An In atom (neighbours O at 2.03, 2.11, 2.12, 2.28 and 2.32 Å; nearest metal Ga at 2.98 Å; 2.58 Å from the defect) at an O vacancy (charge +2; the missing O was bonded to 2 In and 2 Zn; nearest metals In at 2.0 Å, Zn at 2.5 Å, In at 2.6 Å, Zn at 3.1 Å and Zn at 3.3 Å) in low-density amorphous InGaZnO₄ (5.53 g/cm³) was studied in LAK ΔSCF on r2SCAN geometries (remark: not checked against measurements; a learned potential made the glass; includes a lasting rearrangement of the glass; without the cell's charged background, about 0.2 eV higher per unit of positive charge), where its In 3d core-level binding energy shift relative to the In average in the defect-free film equals 0.63 eV.